First-principles data

When the (111) surface of TaVO4 [#13] (top layer O, then O and O, from the bulk band edges) is calculated with HSE06, the CBM depth below vacuum is 3.7 eV.
When the (001) surface of ZrRh [#62] (top layer Zr, then Rh) is calculated with r2SCAN, the E_vac − EF is 3.9 eV.
We ran r2SCAN+U on the (310) surface of Y2MnO4(AsO4) [I-4m2] (ending in O over O, O, YAs and O, from the bulk band edges) and found that its VBM depth below vacuum is 7.3 eV.
We ran r2SCAN on the (001) surface of Ca5Pt2 [#15] (top layer Ca, then CaPt) and found that its E_vac − EF is 2.8 eV.
We ran r2SCAN on the (001) surface of α-Cu3V2O8 [P-1] (ending in O over O and Cu) and found that its outward relaxation of surface O atoms relative to the slab center is -0.07 angstrom.
When Sr on Ag's site in Ag3PSe4 [Pmn21] is calculated with HSE06, the (+1/-1) charge transition level above the VBM is 1.23 eV and the (+1/-1) charge transition level below the CBM is 0.17 eV.
When a N-on-Se substitution (N_Se) in MgCd2ZnSe4 [#82] (in the growth that favours it most) is calculated with r2SCAN+rVV10 with HSE06 band edges, the midgap formation energy is 2.43 eV.
When a Si–vacancy defect pair (Si_Ga–V_Ga) in InGaZnO4 [#10] (an ordered alloy) is calculated with r2SCAN (remark: Si_Ga–v_Ga can rearrange into a lower defect), the metastable (0/-1) charge transition level above the VBM is 0.33 eV and the metastable (-1/-2) charge transition level above the VBM is 0.77 eV.